DFT results

## Si0.5Ge0.5(100)-(2×1), with one H on each dimer atom, etch step (*Ge)2Ge(OH)2 + H2O(g) + H2O(g) → (*Ge)Ge(OH)3 + *GeH + H2O(g) (H2O breaking the Ge-Ge back bond, with a second H2O as the proton's relay; once the site has reacted with 1 H2O), 1.22 nm² surface cell
ωB97M-V//r2SCAN+rVV10 results
remark: r2SCAN+rVV10 missed its lab check on barriers; a lower path may exist; one random arrangement of the alloy
Ea from the adsorbed state: 2.44 eV
apparent activation barrier relative to the separated reactants: 1.41 eV
transition-state energy relative to the adsorbed products: 1.65 eV

## OH-terminated amorphous Al2O3 (7.2 OH nm⁻²), reaction imidazole → N2C3H3* + H* (by N-H scission), 1.11 nm² supercell
HSE06-D3(BJ)//r2SCAN+rVV10 results
remark: r2SCAN+rVV10 missed its lab check on barriers; one patch of a glass that a learned potential made; the slab has a lower form
activation barrier relative to the adsorbed state: 1.71 eV
ΔETS (vs. separated reactants): 0.19 eV

## Si(001)-(2×1) with SB steps lacking rebonded edge atoms and H passivation away from the reaction site, reaction SiH3Cl(g) → SiH2Cl* + H* (dissociative adsorption) at two neighbouring atoms of a step's edge (bare Si and bare Si), 4.73 nm² surface cell
rev-vdW-DF2//r2SCAN+rVV10 results
remark: r2SCAN+rVV10 missed its lab check on barriers; a spin crossing wasn't calculated; its electronic state is in doubt
Ea from the adsorbed state: -0.01 eV
relative energy of the transition state (zero = separated reactants): -0.30 eV
reverse barrier: 2.08 eV
overall reaction barrier, maximum energy rise from any state to a subsequent state: 0.00 eV

## W(110) surface, no adsorbates or surface termination groups, reaction Ti(NMe2)4 → Ti(NMe2)3* + NMe2* (dissociative adsorption), 1.13 nm² surface cell
rev-vdW-DF2//r2SCAN+rVV10 results
remark: r2SCAN+rVV10 missed its lab check on barriers
Ea from the adsorbed state: 0.53 eV
relative energy of the transition state (zero = separated reactants): -2.76 eV
reverse barrier: 0.21 eV

## methylated a-SiO2 representing SiOCH, with surface densities of 2.8 nm⁻² for Si-CH3 and 1.4 nm⁻² for OH, reaction O-H* + SiMe3(OMe) → O-SiMe3* + MeOH (SiMe3(OMe) = methoxytrimethylsilane), 1.45 nm² supercell
optB88-vdW//r2SCAN+rVV10 results
remark: r2SCAN+rVV10 missed its lab check on barriers; one patch of a glass that a learned potential made; the slab may have a lower form
activation barrier relative to the adsorbed state: 1.41 eV
ΔETS (vs. separated reactants): 0.33 eV

## hydrogen-covered Si(001)-(2×1) surface, apart from the reaction site, with one carbon atom in the nearest equivalent top-layer site that has no bond to the reaction site, reaction Si2H6(g) → SiH3* + SiH3* (dissociative adsorption) at the two atoms of one dimer (bare Si and bare Si), 2.36 nm² surface cell
rev-vdW-DF2//r2SCAN+rVV10 results
remark: r2SCAN+rVV10 missed its lab check on barriers
Ea from the adsorbed state: 0.39 eV
relative energy of the transition state (zero = separated reactants): 0.00 eV
reverse barrier: 2.46 eV
overall reaction barrier, maximum energy rise from any state to a subsequent state: 0.39 eV

## clean (10-10)-oriented GaN with a lone indium atom in the closest of the like top-layer sites not bonded to the reaction site, reaction NH3(g) → NH2* + H* (dissociative adsorption; NH2 goes to the Ga atom and H to the N atom) at two bonded surface atoms (bare Ga and bare N), 1.32 nm² surface cell
HSE06-D3(BJ)//r2SCAN+rVV10 results
remark: r2SCAN+rVV10 missed its lab check on barriers; the adsorbed state is at another site
Ea from the adsorbed state: 0.91 eV

## OH-terminated amorphous HfO2 (6.7 OH nm⁻²), reaction butanal → C4H7O* + H* (as an enolate), 1.19 nm² supercell
HSE06-D3(BJ)//r2SCAN+rVV10 results
remark: r2SCAN+rVV10 missed its lab check on barriers; one patch of a glass that a learned potential made
activation barrier relative to the adsorbed state: 0.96 eV
ΔETS (vs. separated reactants): -0.27 eV